First-principles data

CoGe2La2Ru (P-4m2, No. 115)
functional: r2SCAN
modulus of the cobalt nuclear quadrupole coupling e²Qq/h: 61.2 MHz
highest-frequency Co NQR line: 13.1 MHz
Vzz(Ru): -3.21 ×10²¹ V/m²
ruthenium electric field gradient (EFG) asymmetry parameter: 0.01
modulus of the ruthenium nuclear quadrupole coupling e²Qq/h: 35.7 MHz
highest-frequency Ru NQR line: 10.7 MHz